crystal & space group & functional & energy relative to the P21/m structure [meV/atom] \\
\hline
orthorhombic MgSb$_{2}$ (magnesium antimonide) & #38 & PET-OMat-S (machine-learned potential) & 50.84 \\
B2 W$_{0.5}$Mo$_{0.5}$ & #221 & PET-OMat-S (machine-learned potential) & -5.54 \\